SevenNet-l3i5 (machine-learned potential) predicts that MgPt (space group P213, No. 198) (-0.5% biaxial strain in the (001) plane) has an E_strain of 0.233 meV atom⁻¹ and an average in-plane stress (tensile positive) of -0.461 GPa.
MACE-MPA-0 (machine-learned potential) gives CaF2-type NiSi2 (+3% biaxial strain in the (110) plane, other dimensions held) an E_strain of 23.48 meV atom⁻¹ and an average in-plane stress (tensile positive) of 8.544 GPa.
PBEsol gives YGa2AlN4 (space group Pm, No. 6) (+1.6% biaxial strain in the (001) plane, other dimensions held) an E_strain of 6.333 meV atom⁻¹ and an average in-plane stress (tensile positive) of 5.336 GPa.
EAM (force field) gives TiW (space group Cmmm, No. 65) (+1.2% uniaxial strain along [001]) an E_strain of 1.913 meV atom⁻¹ and a uniaxial stress (tension positive) of 2.999 GPa.
SevenNet-l3i5+D3(BJ) (machine-learned potential) predicts that CuP2 (space group P21/c) (+0.5% biaxial strain in the (010) plane) has an E_strain of 0.296 meV atom⁻¹ and an average in-plane stress (tensile positive) of 0.595 GPa.
PET-OMat-S (machine-learned potential) gives GeSi3O8 (space group C2/m) (+0.8% biaxial strain in the (001) plane) an E_strain of 1.700 meV atom⁻¹ and an average in-plane stress (tensile positive) of 4.026 GPa.
PBEsol predicts that Ba4Bi3 (space group I-43d, No. 220) (+1.5% biaxial strain in the (111) plane, other dimensions held) has an E_strain of 3.178 meV atom⁻¹ and an average in-plane stress (tensile positive) of 0.868 GPa.
Tersoff (force field) predicts that GeSi5 (space group P3m1, No. 156) (+1% biaxial strain in the (0001) plane) has an E_strain of 2.647 meV atom⁻¹ and an average in-plane stress (tensile positive) of 2.044 GPa.